{"formula": "amorphous form of InGaZnO4", "case": "O atom (neighbours Ga at 1.84 Å (which has 4 O), Zn at 1.93 Å (4 O), Zn at 2.05 Å (4 O); 2.95 Å from the defect) at an O vacancy (charge 0; the missing O was bonded to 1 Ga and 3 Zn; nearest metals Zn at 1.7 Å, Zn at 1.8 Å, Ga at 1.8 Å, Zn at 2.6 Å and In at 3.4 Å)", "xc": "HSE06 ΔSCF on r2SCAN geometries", "remark": "not checked against measurements; a learned potential made the glass", "O 1s core-level binding energy shift relative to the O average in the defect-free film [eV]": -0.26}
{"formula": "α-cristobalite SiO2(101) with 4.9 single silanols per nm²", "case": "O atom (in Br2HHfO; bonded to H and Hf; donating an H bond to O) of the adsorbed product of the step O-HfBr3* + H2O → O-HfBr2(OH)* + HBr (earlier: HfBr4 binds at O-H and loses Br as HBr), coverage 0.61 per nm²", "xc": "HSE06 ΔSCF on r2SCAN+rVV10 geometries", "remark": "not checked against measurements; the product may have lower forms", "O 1s binding energy shift relative to O bonded to 2 H in gas-phase H2O [eV]": -2.97}